DFT results

Calculations on the point defect In_Ta in bcc Ta (1 in every 32 substituted) with DFT-PBE yield an a-axis length of 3.322 Å, an avg. dopant–NN distance (8 neighbors) of 2.941 Å and a per-atom volume change ΔV/V_0 of 0.466 %.